Formula, Symmetry, Functional, Bulk modulus [GPa]
MgCdZn2Te4, "I-42m, No. 121", r2SCAN meta-GGA, 44